Computed values

oxygen vacancy near the a-HfO2/a-In3GaZn2O8 interface, 4.0 Å into the amorphous In3GaZn2O8 from interface 1, at a site bonded to 3 In + 1 Zn / HSE06 hybrid DFT (remark: one site in one model; shallow levels aren't counted; the defect moves or rebonds away from this site; a lower structure may be missing) / stable charge across the gap of amorphous In3GaZn2O8 2 e
H-decorated O vacancy near the interface of amorphous Al2O3 on amorphous In3GaZn2O8, 1.3 Å into the amorphous Al2O3 from interface 1 / r2SCAN meta-GGA (remark: one site in one model; shallow levels aren't counted; the passivant doesn't stay bonded at the defect; includes a wider rearrangement of the stack; its depth differs with its charge) / stable charge across the gap of amorphous In3GaZn2O8 3 e